Calculated properties

[HSE] substitutional Ga on the As site near the interface of Al2O3 on In0.5Ga0.5As(110), 5.1 Å into the In0.5Ga0.5As from interface 1, the upper (110) face of In0.5Ga0.5As against Al2O3, at a site bonded to 2 Ga + 2 In (remark: one site in one model): net spin moment (charge state +2) = 0.00 μB, length of the Ga atom's shortest bond, to Ga (charge state +2) = 2.468 Å, intrinsic atomic orbital (IAO) charge of the Ga atom (charge state +2) = 0.09 e